DFT results

| formula | case | method | remark | BE(Ru 3d5/2) relative to the Fermi edge with single-line experimental calibration [eV] | ΔBE(Ru 3d5/2) vs. the substrate peak [eV] | initial-state contribution to the substrate-referenced ruthenium 3d5/2 binding-energy shift [eV] | final-state relaxation term in BE(Ru 3d5/2) − BE(substrate Ru 3d5/2) [eV] |
|---|---|---|---|---|---|---|---|
| clean (0001) surface of ruthenium | surface Ru atom (bonded to H and 9 Ru, and to S of the adsorbate; 0.1 Å above the adsorbate-free surface's top heavy atom) beside the adsorbed product of the step EtSH → SEt* + H* (EtSH dissociates at a bond to H), surface concentration Γ = 0.99 nm⁻² | r²SCAN ΔSCF on r²SCAN+rVV10 geometries | its lab check passed, but had no case like this; the product may have lower forms | 279.78 | -0.21 | -0.20 | -0.01 |